Computed values

With r²SCAN, we obtain for Zr on Hf's site in monoclinic HfO2 (P21/c) (charge 0) a Bader charge of one O atom 2.0 Å from the defect center of -1.30 e, a Bader charge of one O atom 2.1 Å from the defect center of -1.30 e, a q_Bader(O) at 2.2 Å from the defect centre (mean of 2 atoms, lower-valued of 2 distinct sets there) of -1.35 e, a Bader charge of one O atom 2.2 Å from the defect center (higher value of the 2 types at that distance) of -1.29 e, a mean QTAIM charge q(O) of 2 atoms 2.3 Å from the centre of the defect of -1.35 e and a Bader charge of one Hf atom 3.3 Å from the defect center of 2.65 e.

Calculations on a surface O atom (bonded to Si, and to Hf of the adsorbate; 0.4 Å below the adsorbate-free surface's top heavy atom; one of 2 alike) beside the adsorbed product of the step (O)2Hf(NEtMe)2* + H2O → (O)2Hf(NEtMe)(OH)* + HNEtMe (earlier: Hf(NEtMe)4 binds at O-H and loses NEtMe as HNEtMe, then the grafted group loses NEtMe as HNEtMe to another O-H) on amorphous SiO₂ with a surface OH density of 4.1 nm⁻² (coverage 0.69 per nm²) with r2SCAN on r2SCAN+rVV10 geometries (remark: one small patch, and a learned potential made the glass; the surface is metastable, as it has a lower form; the product may have lower forms) yield a ground-state QTAIM charge of O of -1.47 e, a Bader charge on core-ionised O, counting the hole's positive charge of -0.83 e and a highest minus lowest initial-state O 1s core-level shift (CLS) among like atoms of 0.13 eV.